Crystal, Space group, Case, Theory, Remark, Substitution energy [eV]
AgTe3I, "Pmna, #53", "Se substitutional on Te (3-fold site), 1 out of 24", rVV10, doubtful: it includes the strain energy of another functional's geometry, -0.02
Hf2Pt2S3Se5, P3m1, "Zr substituting for Hf (site 2 of 2), 1 in 8", r2SCAN+D3(BJ), -, -0.03
L12 InPt3, "Pm-3m, #221", "Ti substitutional on In, 1 out of 8", DFT-r2SCAN, doubtful, -2.39
intermetallic MgW4Ir5, "P4/mmm, #123", "Ta substitutional on W (site 1 of 2), 1 out of 16", PET-OMat-S (machine-learned potential), -, -0.58
Mn3Co4Si, I4/mmm, "Ge substituting for Si, 1 in 4", r2SCAN+rVV10, -, 0.83
delta-SrSiO3, -, "Ba substitutional on Sr (site 3 of 3), 1 out of 6", PBEsol+D3(BJ), doubtful: it includes the strain energy of another functional's geometry, 0.04
Nb2Ta3C2N3, "P3m1, #156", "Hf substitutional on Ta (site 1 of 3), 1 out of 12", r2SCAN+SOC, doubtful: it includes the strain energy of another functional's geometry, 0.24
ZnSb2Te, "R3m, #160", "Se substitutional on Te, 1 out of 7", r2SCAN+D3(BJ), -, -0.47
intermetallic ZnSn2, "I4/mcm, #140", "Mg substitutional on Zn, 1 out of 8", DFT-r2SCAN, -, -0.38
Ni2Ge, P63/mmc, "Cd substituting for Ge, 1 in 12", DFT-PBEsol, -, 1.32
NiAs-type AlP, "P63/mmc, #194", "Cr substitutional on Al, 1 out of 18", DFT-r2SCAN, -, -0.22
Ca2Ni4AlSi3 (calcium nickel aluminum silicide), "C222, #21", "Pb substitutional on Si (4-fold site), 1 out of 9", DFT-PBEsol, -, 1.58
Zr4O (zirconium oxide), "Pm-3m, #221", "S substitutional on O, 1 out of 7", BEEF-vdW, doubtful: it includes the strain energy of another functional's geometry, 2.83
Ta2MoSi2 (tantalum molybdenum silicide), "P4/mbm, #127", "Ge substitutional on Si, 1 out of 12", DFT-PBEsol, -, 0.75
GaTi2C MAX phase, -, "Ta substitutional on Ti, 1 out of 16", SevenNet-0 (machine-learned potential), -, 0.30
HfSe3 (hafnium selenide), "P21/m, #11", "Re substitutional on Se (site 1 of 3), 1 out of 24", rev-vdW-DF2, doubtful: it includes the strain energy of another functional's geometry, 2.35
L12 Cu3Pd, -, "Ta substitutional on Cu, 1 out of 24", DFT-PBEsol, -, -0.41
stannite HgCu2SiTe4, -, "Au substitutional on Cu, 1 out of 8", r2SCAN+D3(BJ), -, 0.37
ZrSn3S4Se4, C2/m, "Cl substituting for S (next to 3 Sn), 1 in 8", DFT-HSE06, -, -0.59
stannite SnCdCu2Se4, -, "Co substitutional on Cu, 1 out of 8", DFT (LDA), doubtful: it includes the strain energy of another functional's geometry, 1.71
Ga5AlN4As2, Cm, "Sb substituting for N (site 2 of 4), 1 in 12", DFT-PBEsol, -, 1.39
intermetallic RuCu3Al4, "P4/mmm, #123", "Ga substitutional on Al, 1 out of 16", DFT-HSE06, -, 0.51
intermetallic Sc4RhCo2Zn, "R-3m, #166", "Ni substitutional on Rh, 1 out of 4", SevenNet-l3i5 (machine-learned potential), -, 0.96
kesterite-type SnZnCu2S4, -, "As substitutional on Zn, 1 out of 4", DFT-PBEsol, -, 3.03